Formula	System	Theory	Remark	Mean internuclear distance r of the bonds taking part in the stretch [Å]
a-SiO2 (4.1 OH/nm²)	band of the Si-O stretch of OH bonded to Si (the lower in wavenumber of 2 such; one mode per cell) at the reacting site before the step O-H* + O-Hf(NEtMe)3* → (O)2Hf(NEtMe)2* + HNEtMe (earlier: Hf(NEtMe)4 binds at O-H and loses NEtMe as HNEtMe), A_cell = 1.5 nm²	rev-vdW-DF2	one small patch, and a learned potential made the glass	1.643